Computed values

r2SCAN predicts that rubidium lithium zinc fluoride (Rb3LiZn2F8) (space group P-3m1, No. 164) has a density of states effective mass for electrons of 0.60 m0, an effective density of states in the conduction band at room temperature of 1.2e+19 cm⁻³, a ΔE to next CB of 1.96 eV, an effective mass (holes) of 9.0 m0, a m_dh* of 23 m0 and a N_v at room temperature of 2.8e+21 cm⁻³.

r2SCAN predicts that lanthanum thulium sulfide (LaTmS3) (space group Pnma, No. 62) has a density of states effective mass for electrons of 0.47 m0, an effective density of states in the conduction band at room temperature of 8.2e+18 cm⁻³, a ΔE to next CB of 0.13 eV, an effective mass (holes) of 1.5 m0, a m_dh* of 1.4 m0 and a N_v at room temperature of 4.1e+19 cm⁻³.

r2SCAN+rVV10 predicts that NaB6C6N12H30I (space group R-3, No. 148) has a density of states effective mass for electrons of 1.6 m0, an effective density of states in the conduction band at room temperature of 4.9e+19 cm⁻³, a ΔE to next CB of 0.34 eV, an effective mass (holes) of 31 m0, a m_dh* of 13 m0 and a N_v at room temperature of 1.2e+21 cm⁻³.

r2SCAN+rVV10 gives rubidium protactinium neptunium selenide (Rb2PaNp2Se6) (space group C2/m, No. 12) a density of states effective mass for electrons of 2.8 m0, an effective density of states in the conduction band at room temperature of 1.2e+20 cm⁻³, an E(next same-spin CB) − E(lowest CB) of 0.00 eV, a ΔE from CBM to opposite-spin CBM of 0.45 eV, an effective mass (holes) of 36 m0 and a m_dh* of 12 m0.

r2SCAN gives zinc gallium oxide (Zn2Ga2O5) (space group R3m, No. 160) a density of states effective mass for electrons of 0.24 m0, an effective density of states in the conduction band at room temperature of 2.9e+18 cm⁻³, a ΔE to next CB of 1.98 eV, an effective mass (holes) of 2.4 m0, a m_dh* of 7.2 m0 and a N_v at room temperature of 4.9e+20 cm⁻³.

r2SCAN predicts that lithium lanthanum neptunium fluoride (Li2LaNpF8) (space group I-4, No. 82) has a density of states effective mass for electrons of 34 m0, an effective density of states in the conduction band at room temperature of 5e+21 cm⁻³, an E(next same-spin CB) − E(lowest CB) of 0.04 eV, a m_dh* of 40 m0, a N_v at room temperature of 6.3e+21 cm⁻³ and a spacing between the uppermost valence band and the next one of like spin of 0.05 eV.

r2SCAN+U+rVV10 gives thallium bismuth vanadium chloride (TlBiVCl6) (space group P-31c, No. 163) a density of states effective mass for electrons of 2.1 m0, an effective density of states in the conduction band at room temperature of 7.4e+19 cm⁻³, an E(next same-spin CB) − E(lowest CB) of 0.00 eV, an effective mass (holes) of 14 m0, a m_dh* of 6.6 m0 and a N_v at room temperature of 4.3e+20 cm⁻³.

r2SCAN+rVV10 gives Sr2GaSiP (space group P21/m, No. 11) a density of states effective mass for electrons of 1.6 m0, an effective density of states in the conduction band at room temperature of 4.9e+19 cm⁻³, a ΔE to next CB of 0.00 eV, an effective mass (holes) of 0.26 m0, a m_dh* of 0.46 m0 and a N_v at room temperature of 7.9e+18 cm⁻³.

r2SCAN+rVV10 gives BaCa2SbAs (space group P4mm) a density of states effective mass for electrons of 0.62 m0, an effective density of states in the conduction band at room temperature of 1.2e+19 cm⁻³, a ΔE to next CB of 0.15 eV, an effective mass (holes) of 1.6 m0, a m_dh* of 2.4 m0 and a N_v at room temperature of 9.6e+19 cm⁻³.

r2SCAN+rVV10 gives Rb4AuHCl2 (space group P2/m) a density of states effective mass for electrons of 0.70 m0, an effective density of states in the conduction band at room temperature of 1.5e+19 cm⁻³, a ΔE to next CB of 0.29 eV, an effective mass (holes) of 11 m0, a m_dh* of 10 m0 and a N_v at room temperature of 8e+20 cm⁻³.

r2SCAN+U gives lithium indium molybdenum oxide (LiInMo3O8) (space group P3m1, No. 156) a density of states effective mass for electrons of 8.3 m0, an effective density of states in the conduction band at room temperature of 6e+20 cm⁻³, a ΔE to next CB of 0.23 eV, an effective mass (holes) of 4.6 m0, a m_dh* of 12 m0 and a N_v at room temperature of 1e+21 cm⁻³.

r2SCAN predicts that strontium magnesium molybdenum nitride (Sr2MgMoN4) (space group Pmmn, No. 59) has a density of states effective mass for electrons of 1.4 m0, an effective density of states in the conduction band at room temperature of 4.4e+19 cm⁻³, a ΔE to next CB of 0.51 eV, an effective mass (holes) of 2.2 m0, a m_dh* of 4.3 m0 and a N_v at room temperature of 2.3e+20 cm⁻³.